Simulation summary

gas-phase ion-pair dissociation e⁻ + WCl2Br3 → WClBr3⁺ + Cl⁻ + e⁻ by PBE0-D3(BJ)//ωB97X-D3(BJ) (remark: not checked against measurements) → reaction threshold energy from thermochemistry at 0 K 7.05 eV
CuAu-ordered GaAlAs2, Mo substituting for Ga, an ordered alloy by HSE06 (remark: less sure for a partly filled d or f shell) → E(+/0) - E_VBM 0.99 eV, E_CBM - E(+/0) 0.85 eV, E(0/-) - E_VBM 1.51 eV, E_CBM - E(0/-) 0.34 eV
gas-phase reaction e + RuO3F2 → RuO2F2 + O⁺ + 2e by CCSD(T)//ωB97X-D3(BJ) (remark: not checked against measurements; some of this molecule's thresholds have a large triples correction) → reaction threshold energy from thermochemistry at 0 K 15.41 eV
pair of neutral Cd and Re atoms in vacuum, lowest electronic state found, relative to the separate atoms by scalar-relativistic LDA (remark: not checked against measurements; lacks spin-orbit coupling, which matters here) → energy relative to the separated atoms at R = 1.8 Å 8.899 eV, energy relative to the separated atoms at R = 2 Å 3.642 eV, energy relative to the separated atoms at R = 2.2 Å 1.232 eV, energy relative to the separated atoms at R = 2.4 Å 0.092 eV, energy relative to the separated atoms at R = 2.6 Å -0.345 eV, energy relative to the separated atoms at R = 2.8 Å -0.470 eV
reaction [Ca(NH3)(H2O)7]²⁺ ⇌ [Ca(NH3)(OH)(H2O)4]⁺ + 2 H2O + H⁺ in aqueous solution by ωB97M-V/C-PCM//B3LYP-D4 with no outer waters and a literature proton hydration energy (remark: the same calculation in ωB97M-V/SMD missed its lab check) → ionisation constant pKa at 25 °C 14.3
bare (110) face of InP, C atom (bonded to 2 H, O and C) of intact adsorbed EtOH, coverage 0.68 per nm² by PBEsol ΔSCF on r2SCAN+rVV10 geometries (remark: its lab check passed, but had no case like this) → C 1s BE (vs. E_vac of the adsorbate-free surface, one-point calibration to experiment) 291.70 eV
water attack on SiCl3-Cl with Si–Cl bond rupture in aqueous media, 3 further explicit waters, in pure water, associative path by ωB97M-V/SMD//B3LYP-D4 (remark: this method missed its lab check) → largest free energy barrier at 25 °C measured from the reactants or any preceding minimum 46.2 kJ/mol, log10 of the Eyring rate constant per bond (s⁻¹) in pure water at 25 °C 4.7
wurtzite-type Al0.67Sc0.33N with indium substituted on 8.33% of the cation sites, stress-free, one quasi-random Al28Sc16In4N48 cell by HSE06 → ε_⊥^S (static, E ⊥ c) 9.49, ε_33^S (static) 12.76